First-principles data

At the r²SCAN+rVV10 level, CaPtBe (I4₁md, No. 109) shows a net magnetization of 0.0 Bohr magnetons per atom.